First-principles data

a free-standing (110) film of 4 cation layers cut from rutile (P42/mnm) SnO2, 2×1 cell, with 4 HF taken up on each face per 43 Å² cell
functional: r²SCAN+rVV10
remark: not checked against measurements
mean Bader charge of OH bound to 2 cations (at the surface): -0.60 e